Simulation summary

We ran B2GP-PLYP-D3(BJ)//ωB97X-D3(BJ) on the gas-phase dissociative ionization e⁻ + BCl2(NEt2) → BCl(NEt2) + Cl⁺ + 2 e⁻ (remark: not checked against measurements) and found that its E$_{th}$ (thermochemical, 0 K) is 18.00 eV.

We ran rev-vdW-DF2 on the reaction cyclo[CCHCHCHCHCH]* → CHCHCHCHCHC* on Al-terminated γ-TiAl(110) and found that its C···C distance in the TS, breaking bond is 1.99 Å, its magnitude of the TS imaginary frequency with the slab atoms held fixed is 386 cm-1, its net QTAIM charge on the adsorbate in the transition state is -3.54 e and its ΔE$_{ZPE}$‡ for the forward reaction is -0.19 eV.

When an O atom (bonded to 1 In and 3 Zn; 2.84 Å from the defect) at an O vacancy holding one H (charge -1; as H on metal; the missing O was bonded to 1 In, 1 Ga and 1 Zn; nearest metals Ga at 1.4 Å, In at 1.8 Å, Zn at 2.2 Å, In at 3.2 Å and Zn at 3.3 Å) in amorphous In-Ga-Zn oxide (In:Ga:Zn = 4:2:3) is calculated with DFT-r2SCAN (remark: such values missed their lab check; a learned potential made the glass; it may ionize in a larger cell; metals trap two of the electrons, and in HSE06 such forms are almost never as stable as charge +1), the ¹⁷O quadrupolar coupling constant C_Q is -1.46 MHz and the quadrupolar asymmetry parameter η$_Q$ is 0.78.

When a F dopant on an O site adjacent to a P dopant on a Si site in low quartz (SiO$_2$) (charge 0, C1 symmetry) is calculated with PBEsol at r2SCAN's lattice, the average P–O bond length over 3 bonds to the defect P is 1.636 Å and the F–Si bond length at the defect is 1.583 Å.

When the type A step (close-packed edge, {100}-type riser) between (111) terraces of Cu in Fm$\bar{3}$m (unreconstructed, one layer high, from the vicinal (223) surface with terraces 10.2 Å wide) is calculated with r2SCAN+rVV10 on rescaled PBEsol geometries (remark: such dipoles came out smaller than the few measured ones), the dipole moment per step-edge period μ$_{step}$ (positive for a work function decrease) is 0.135 D.

When gaseous CH3I (name: iodomethane) is calculated with binary-encounter-Bethe (BEB) theory on Hartree-Fock orbitals with an ωB97M-V threshold (remark: not checked against measurements), the total electron ionization (EI) cross-section maximum is 8.67 Å² and the electron ionization (EI) cross-section peak energy is 58 eV.

We ran DFT-r2SCAN on a N dopant on an O site adjacent to a N dopant on an O site in α-Al$_2$O$_3$ in R$\bar{3}$c (charge 0) (remark: such values missed their lab check, which had only other elements) and found that its Al 2p binding energy shift relative to defect-free bulk in the initial-state approximation (single atom 4.2 Å from the defect centre) is -0.34 eV.

When the gas-phase dissociative electron attachment e⁻ + Ir(thd)(CO)2 → Ir(thd)(CO)⁻ + CO (thd: 2,2,6,6-tetramethyl-3,5-heptanedionato) is calculated with ωB97M-V//ωB97X-D3(BJ) (remark: not checked against measurements), the E$_{th}$ (thermochemical, 0 K) is 1.19 eV.

When (Zn, Hf)-codoped w-AlN with Zn on 8.33% and Hf on 8.33% of cation sites ((0001) film at -3% biaxial strain, one quasi-random Al40Zn4Hf4N48 cell, single domain) is calculated with r2SCAN+rVV10 (remark: not checked against measurements), the e$_{33}$ is 1.24 C/m², the e$_{31}$ is -0.83 C/m², the e$_{15}$ is -0.55 C/m² and the thin-film piezoelectric stress constant e31,f (clamped) is -1.21 C/m².

We ran DFT-r2SCAN on an In atom (bonded to 5 O; 3.61 Å from the defect) at interstitial H (charge -1; as a hydroxyl; nearest metals In at 2.6 Å, In at 2.7 Å, In at 2.8 Å, In at 2.9 Å and In at 3.1 Å) in amorphous In-Ga oxide (In:Ga = 3:1) (remark: such values missed their lab check, which had only other elements; a learned potential made the glass; it may ionize in a larger cell; metals trap two of the electrons, and in HSE06 such forms are almost never as stable as charge +1; the sign means little, as η is near 1) and found that its ¹¹⁵In quadrupolar coupling constant C_Q is 239 MHz and its quadrupolar asymmetry parameter η$_Q$ is 0.95.

We ran PBE0-D3(BJ)/SMD//B3LYP-D4 with no outer waters on the complexation reaction [Ga(C$_2$H$_8$N$_2$)(H$_2$O)$_4$]³⁺ + C$_2$H$_8$N$_2$ = [Ga(C$_2$H$_8$N$_2$)$_2$(H$_2$O)$_2$]³⁺ + 2 H$_2$O in water (ligand, in any protonation state: ethylenediamine) (remark: the same calculation in ωB97M-V/SMD missed its lab check; the method's mean absolute error on like measurements is 8.8 log units) and found that its log₁₀ K$_{bind}$ (25 °C) is 17.5.

We ran optB88-vdW//rev-vdW-DF2 on SiH$_2$Br$_2$ adsorbed on the Si-terminated (10$\bar{1}$1) surface of hexagonal MoSi$_2$ (remark: the same calculation in rev-vdW-DF2 missed its lab check) and found that its adsorption energy (negative values indicate binding) is -0.58 eV and its formation energy E$_f$ with respect to gaseous HBr, SiH$_4$ and H$_2$ is -2.15 eV.

When aqueous [TaO(C3H2O4)(OH)2(H2O)]⁻ (distorted octahedral, singlet, ligand bound by 2 carboxyl O; ligand, in any protonation state: malonate) is calculated with B3LYP-D4/C-PCM with no outer waters, the bond distance d(O–H) for the H with the most positive atomic charge is 0.971 Å, the ZPE correction is 279.6 kJ/mol and the number of atoms coordinated to Ta is 6.

We ran DFT-r2SCAN on a Ga atom (bonded to 5 O at 1.87 to 2.00 Å) in amorphous oxide with a metal composition of In:Ga:Zn = 4:1:1 (defect-free, quenched sample 3) (remark: such values missed their lab check; a learned potential made the glass) and found that its ⁷¹Ga C_Q is 14.5 MHz and its quadrupolar asymmetry parameter η$_Q$ is 0.77.

We ran HSE06 on r2SCAN geometries on an O vacancy (charge +1; the missing O was bonded to 1 Ga and 3 Zn; nearest metals Ga at 1.8 Å, Zn at 2.1 Å, Zn at 2.7 Å, Ga at 2.8 Å and Zn at 3.1 Å) in amorphous Ga-Zn mixed oxide with a molar Ga-to-Zn ratio of 1:1 (remark: not checked against measurements; a learned potential made the glass; this form is never the stable one in HSE06) and found that its standard deviation of the complete electron paramagnetic resonance line shape from hyperfine coupling to indium, gallium and hydrogen nuclei is 119.0 mT, its standard deviation of the full EPR spectrum due to In, Ga and H hyperfine splittings excluding the largest-contributing nucleus is 4.1 mT and its spin delocalization (participation ratio, fraction of the ~160-atom cell) is 0.025.

We ran harmonic transition-state theory on rev-vdW-DF2 on surface decomposition of WOI$_4$* to WOI$_3$* + I* on the Si termination of tetragonal-phase WSi$_2$(112) (remark: this method missed its lab check on barriers; the surface itself rearranges) and found that its log10 k$_{fwd}$ (s⁻¹) at 200 °C is 10.8, its log10 k$_{fwd}$ (s⁻¹) at 300 °C is 11.1, its log10 k$_{fwd}$ (s⁻¹) at 400 °C is 11.3, its log10 of the reverse rate constant in s⁻¹ at 300 °C, per site at unit coverages is 1.9 and its log10 of the reaction probability per gas-surface collision at 300 °C is 0.0.